DFT results

We ran DFT (PBEsol) on ScLu₂Mg₃ (P-3m1) and found that its bulk modulus is 49 GPa. We ran DFT (PBEsol) on NbWCSi (Pmm2) and found that its bulk modulus is 239 GPa. When TaTiN (P3m1) is calculated with PET-OMat-S (machine-learned potential), the bulk modulus is 221 GPa. When antiperovskite Sr3NSb (Pm-3m) (+0.8% biaxial strain in the (111) plane) is calculated with DFT (PBEsol), the bulk modulus is 48 GPa. We ran DFT (PBEsol) on Ti₂ZrHfN₄ (I-4m2) and found that its bulk modulus is 280 GPa. When NaAu2Sb (Fm-3m) is calculated with SevenNet-l3i5 (machine-learned potential), the bulk modulus is 59 GPa. We ran DFT (PBEsol) on calcium hydride (Fm-3m) and found that its bulk modulus is 46 GPa. When VNbC (I-4m2) is calculated with PET-MAD-S 1.6 (machine-learned potential), the bulk modulus is 185 GPa. We ran PET-MAD-S 1.6 (machine-learned potential) on Al₃Sb₂As (I-4m2) and found that its bulk modulus is 55 GPa. We ran PET-OMAD-S (machine-learned potential) on calcium cyanamide (R-3m) and found that its bulk modulus is 71 GPa. We ran DFT (PBEsol) on InBPSb (R3m) ((0001) plane strained biaxially by +3%) and found that its bulk modulus is 62 GPa. We ran DFT (PBEsol) on layered lithium niobite and found that its bulk modulus is 166 GPa. We ran PET-OMAD-S (machine-learned potential) on Ta (Im-3m) and found that its bulk modulus is 177 GPa. Experiment gives Ta (Im-3m) a bulk modulus of 196 GPa (bcc). When TaHf₂C₃ (P-3m1) is calculated with DFT (r2SCAN), the bulk modulus is 277 GPa. We ran DFT (PBEsol) on CsCl-type rhodium aluminide and found that its bulk modulus is 213 GPa. When TaMoN (R3m) is calculated with DFT (PBEsol), the bulk modulus is 302 GPa.